Simulation summary

parallel MgCl$_2$-on-PtS$_2$ heterobilayer sliding from the AbC AbC to the AbC BcA configuration, site letters run upward, cations lowercase and anions uppercase, layers constrained to equal in-plane lattice constants; HSE06-D3(BJ) on r²SCAN+rVV10 geometries (remark: not checked against measurements); change in electrostatic potential difference across the slab (vacuum above minus vacuum below) -58.4 mV; half the magnitude of the change in 2D out-of-plane polarization on switching 0.259 pC/m